Computed values

Calculations on spinel MgO4Rh2 with GGA-PBEsol yield a K0 of 184 GPa.

With PET-OMat-S (machine-learned potential), we obtain for TaCrP8 (space group C2) a K0 of 115 GPa.